formula	space group	case	theory	result
GaAlB₂N₄	R3m	-	PET-OMAD-S (machine-learned potential)	mean atomic volume 8.3 Å³/atom
Y₆Al₂N (yttrium aluminum nitride)	Fm-3m	-	r2SCAN	formation enthalpy -0.66 eV atom⁻¹
intermetallic CuPt₄	I4/m	-0.8% biaxial strain in the (001) plane	PET-MAD-S 1.6 (machine-learned potential)	wavenumber of the lowest-lying optical phonon at the Brillouin zone centre (negative if imaginary) 98.49 cm⁻¹
Ba₄Tl₃InBi₃As	Cm	-	MACE-MPA-0+D3(BJ) (machine-learned potential)	formation enthalpy -0.59 eV atom⁻¹